DFT results

We ran BEEF-vdW on rev-vdW-DF2 geometries on an ordered monolayer of the thiol C11H25NS (R-SH → RS* + ½ H2, R = 11-aminoundecyl) on pristine Co(0001) (2-molecule cell, 5.44 molecules/nm²) (remark: not checked against measurements; uncertain by about 0.2 μB) and found that its change in the ferromagnetic slab's spin magnetic moment on monolayer formation is -0.3 μB per molecule.